Computed values

Compound  Space group  Method  Result
VLiRb2Se4  Fddd, No. 70  r2SCAN+rVV10  mass per unit volume 3.75 g/cm3; formation energy with respect to competing phases -16 meV atom⁻¹; cohesive energy of the solid 3.61 eV/atom
AlGaLi2Ge2  P-4m2, No. 115  r2SCAN  mean atomic volume 18 A^3/atom
ZrGaF7  Pnma, No. 62  r2SCAN  formation energy from the elements -3.5 eV/atom
FeAlAs2O8  C2/m, No. 12  r2SCAN+U  formation energy from the elements -1.9 eV/atom